crystal  symmetry  system  method  remark  result
gas-phase reaction Ti(NEt2)(OMe)3 → Ti(OMe)3 + NEt2  -  -  CCSD(T)//PBE0-D3(BJ)  not checked against measurements  bond dissociation enthalpy at 298 K 303.9 kJ/mol
bare bixbyite In2O3(111) surface  -  reaction In* + HfCl4(g) → [1 Hf in In's place, with 1 Cl adsorbed]* + InCl3(g) at a top In atom (originally bonded to 5 O), 1.78 nm² supercell  ωB97M-V//r2SCAN+rVV10  not checked against measurements  reaction energy of the conversion -2.41 eV
methylated amorphous SiO2 (a model of SiOCH), with 2.8 Si-CH3 and 1.4 OH per nm²  -  tetrakis(dimethylamido)titanium adsorbed, 1.45 nm² cell  transition-state theory on r2SCAN+rVV10  not checked against measurements; one patch of a glass that a learned potential made; the slab may have a lower form  Arrhenius desorption activation energy of the intact molecule at 250 °C 0.87 eV; log10 of the prefactor of molecular desorption in s⁻¹ at 250 °C 19.4; log10 of the rate coefficient for molecular desorption in s⁻¹ at 150 °C 9.0; log10 of the rate coefficient for molecular desorption in s⁻¹ at 250 °C 11.0; log10 of the rate coefficient for molecular desorption in s⁻¹ at 350 °C 12.3
hexagonal MoSe2 (2H, P63/mmc) with 12.5% Re occupancy of the Mo site (2.0×10²¹ Re atoms/cm³)  -  neutral dopants periodically arranged in the layered bulk, cell fixed to the undoped r2SCAN+rVV10 one, spin-orbit interaction omitted  r2SCAN on r2SCAN+rVV10 geometries  not checked against measurements  energy shift of the top of the valence band on doping, with the cores of the host atoms lined up -0.103 eV; spectral weight retained by the valence band edge 97 %; percentage contribution of rhenium to the valence band maximum (VBM) 5.5 %; EC(doped) − EC(undoped) with the host cores aligned -0.108 eV; unfolded weight at the conduction band edge Ec 81 %; Re-projected weight of the conduction-band edge 17 %
gaseous WOCl  -  name: chlorooxotungsten  ωB97M-V//ωB97X-D3(BJ)  -  proportion of W 6s character in the vertically ionised molecular orbital 43 %; proportion of W 5d character in the vertically ionised molecular orbital 36 %; proportion of O 2p character in the vertically ionised molecular orbital 10 %; proportion of Cl 3p character in the vertically ionised molecular orbital 5 %; fraction of the vertically ionized orbital outside the occupied free-atom shells 6 %; √⟨r²⟩ of the orbital emptied upon vertical ionization 1.6 Å
a-InGaZnO4 model prepared by cooling at 3 K/ps  -  24 Zn atoms, quenched, defect-free, sample ID 5  DFT (r2SCAN)  not checked against measurements; a learned potential made the glass  initial-state σ(ΔEB) of Zn 1s across atoms 0.27 eV; most negative deviation of the initial-state zinc 1s binding energy from its mean -0.60 eV; ΔBE_max(Zn 1s) (initial-state approximation, referenced to the site average) 0.55 eV
cubic Al  Fm-3m, cubic  fully relaxed (001)[110] shear deformation  DFT (r2SCAN)  -  minimum acoustic wave modulus ρv_min² (14% shear strain) 16.8 GPa; minimum acoustic wave modulus ρv_min² (17.5% shear strain) 9.0 GPa
amorphous HfO2 with 6.7 OH per nm²  -  reaction Ru(tmm)(CO)3 → Ru(tmm)(CO)2* + CO (Ru(tmm)(CO)3 = tricarbonyl(trimethylenemethane)ruthenium) at a full inhibitor layer of acetic acid (bound by AcOH + OH* → C2H3O2* + H2O; 6.7 per nm²), 1.19 nm² cell  ωB97M-V//r2SCAN+rVV10  not checked against measurements; a structure isn't fully relaxed; a surface atom is drawn up, over an unknown barrier; from a constrained structure, not a true saddle; one patch of a glass that a learned potential made; other bonds change too  ΔETS (vs. separated reactants) 4.08 eV; ΔE‡ (from the adsorbed state) 4.78 eV; increase in TS energy caused by the inhibitor, relative to the uninhibited surface, each at its best site 3.37 eV
amorphous oxide with a metal composition of In:Ga:Zn = 1:1:4  -  O atom (bonded to 2 In, 1 Ga and 1 Zn at 1.83 to 2.35 Å), quenched, defect-free, sample ID 2  HSE06 on r2SCAN geometries  such values missed their lab check; a learned potential made the glass  ¹⁷O quadrupolar coupling constant C_Q -2.68 MHz
Si3N4 in non-crystalline form  -  reaction Si-N + H2S → Si-SH + H-N of one molecule with one Si-N bond, breaking one 1.78 Å bond, chosen for its low saddle-point energy, between an attacked Si with 4 N ligands and a leaving N linking 3 Si at 108° and 112° to the bond  PBE0-D3(BJ) on r2SCAN+rVV10 geometries  a learned potential made the glass  computed band gap Eg at Γ of the pristine host (no molecule present) 4.89 eV
HfSiO4  I41/amd  Bi on Hf's site  hybrid DFT (HSE06)  spin-orbit coupling matters here, and is left out; a charge may not be stable; the host's gap may be too narrow; this method missed its lab check  (1+/0) CTL above the VBM 1.88 eV; (1+/0) CTL below the CBM 5.33 eV; (0/1−) CTL above the VBM 2.07 eV; (0/1−) CTL below the CBM 5.15 eV
P21/c HfO2 with 6.25% of the cations replaced by Y and 6.25% by Nb  -  unstressed, disorder represented by a single Hf28Y2Nb2O64 quasirandom cell  DFT (PBEsol)  not checked against measurements  direction-averaged optical permittivity 5.05